Simulation summary

formula  space group  system  theory  volume [Å³/atom]
SrMg3SnN4  Cm  biaxial ε∥ = +1.5%, (001) plane  DFT (r2SCAN)  14